First-principles data

Formula	Case	Functional	Remark	lg(k/s⁻¹) at 200 °C	lg(k/s⁻¹) at 300 °C	lg(k/s⁻¹) at 400 °C
nitrogen ingress at the (100) face of molybdenum	5.0 nitrogen adatoms per square nanometer (4 per cell), all left on the surface but the most weakly bound, which moves from its best surface site to its best buried site no deeper than 2.15 Å	rev-vdW-DF2 + harmonic transition-state theory	not checked against measurements	-13.5	-8.9	-5.7
fluorine in-diffusion at the Al-terminated (001) surface of θ-CuAl₂	5.5 fluorine adatoms per square nanometer (4 per cell), all left on the surface but the most weakly bound, which moves from its best surface site to its best buried site no deeper than 2.15 Å	BEEF-vdW + harmonic transition-state theory on rescaled rev-vdW-DF2 geometries and vibrations	not checked against measurements; the saddle leads to a state with another adatom moved	-7.5	-4.0	-1.5